When the gas-phase dissociation tBuSH → StBu + H (parent molecule: tert-butanethiol) is calculated with CCSD(T)//ωB97X-D3(BJ) (remark: not checked against measurements), the bond dissociation energy at 0 K is 3.73 eV.
When cleavage of the SnFBr₂–F bond in gas-phase SnF₂Br₂ is calculated with CCSD(T)//ωB97X-D3(BJ) (remark: not checked against measurements), the bond dissociation energy at 0 K is 4.67 eV.
When cleavage of the B(NH₃)–H bond in gas-phase BH(NH₃) is calculated with PBE0-D3(BJ)//ωB97X-D3(BJ) (remark: not checked against measurements; a ground state's spin is unsure), the bond dissociation energy at 0 K is 3.46 eV.
When the gas-phase dissociation InEt2(hmds) → InEt2 + hmds (hmds: bis(trimethylsilyl)amido) is calculated with PBE0-D3(BJ)//ωB97X-D3(BJ) (remark: not checked against measurements), the bond dissociation energy at 0 K is 3.50 eV.
When the gas-phase dissociation AsH2(iPr) → AsH2 + iPr is calculated with B2GP-PLYP-D3(BJ)//ωB97X-D3(BJ) (remark: not checked against measurements), the bond dissociation energy at 0 K is 2.41 eV.
When cleavage of the PbBr–Br bond in gas-phase PbBr₂ is calculated with CCSD(T)//ωB97X-D3(BJ) (remark: not checked against measurements), the bond dissociation energy at 0 K is 2.86 eV.
We ran PBE0-D3(BJ)//ωB97X-D3(BJ) on the gas-phase dissociation RuMeCl2 → RuMeCl + Cl (remark: not checked against measurements; a ground state's spin is unsure) and found that its bond dissociation energy at 0 K is 3.67 eV.
We ran PBE0-D3(BJ)//ωB97X-D3(BJ) on the gas-phase dissociation WCl5(OEt) → WCl5 + OEt (remark: not checked against measurements; a structure keeps a stray imaginary mode) and found that its bond dissociation energy at 0 K is 2.72 eV.
When the reaction GeCl₃(NCO)(g) → GeCl₃(g) + NCO(g) is calculated with r²SCAN-D4//ωB97X-D3(BJ) (remark: not checked against measurements), the bond dissociation energy at 0 K is 3.68 eV.
When the gas-phase dissociation PCl2(NEtMe) → PCl2 + NEtMe is calculated with B2GP-PLYP-D3(BJ)//ωB97X-D3(BJ) (remark: not checked against measurements), the bond dissociation energy at 0 K is 3.08 eV.
When the gas-phase dissociation AuMe(PH3) → AuMe + PH3 is calculated with r²SCAN-D4//ωB97X-D3(BJ) (remark: not checked against measurements), the bond dissociation energy at 0 K is 1.52 eV.
When the gas-phase dissociation PH(tBu) → PH + tBu is calculated with CCSD(T)//ωB97X-D3(BJ) (remark: not checked against measurements), the bond dissociation energy at 0 K is 2.60 eV.